First-principles data

Task: estimate the r²SCAN+rVV10 with HSE06 band edges result for the point defect Al_{Ge} in Cd1 Cu2 Ge1 Se2 Te2 [Fmm2, no. 42] (in the growth that favours it most).
Answer: formation energy E_f of the defect with charge 0 for a Fermi level at the top of the valence band 0.84 eV and formation energy E_f of the defect with charge -1 for a Fermi level at the top of the valence band 0.87 eV

Task: estimate the r²SCAN+rVV10 with HSE06 band edges result for Zn on Cd's site in Cd3ZnTe4 [I-42m] (site 4d at 0 0.5 0.25, in the growth that favours it most).
Answer: formation energy E_f of the defect with charge 0 for a Fermi level at the top of the valence band 0.04 eV

Task: estimate the r²SCAN with HSE06 band edges result for S on B's site in SrB2S4 [P21/c] (site 4e at 0.27 0.73 0.82, in the growth that favours it most) (remark: further charges may be stable).
Answer: formation energy E_f of the defect with charge +3 for a Fermi level at the top of the valence band 1.07 eV, formation energy E_f of the defect with charge +2 for a Fermi level at the top of the valence band 1.36 eV, formation energy E_f of the defect with charge +1 for a Fermi level at the top of the valence band 1.94 eV, formation energy E_f of the defect with charge 0 for a Fermi level at the top of the valence band 2.73 eV, formation energy E_f of the defect with charge -1 for a Fermi level at the top of the valence band 4.22 eV and formation energy E_f of the defect with charge -2 for a Fermi level at the top of the valence band 6.44 eV

Task: estimate the r²SCAN+rVV10 with HSE06 band edges result for the point defect Hᵢ in Ag2 Cd1 Ge1 Se3 Te1 [Cm, no. 8] (in the growth that favours it most).
Answer: formation energy E_f of the defect with charge +1 for a Fermi level at the top of the valence band 0.96 eV, formation energy E_f of the defect with charge 0 for a Fermi level at the top of the valence band 1.64 eV and formation energy E_f of the defect with charge -1 for a Fermi level at the top of the valence band 2.48 eV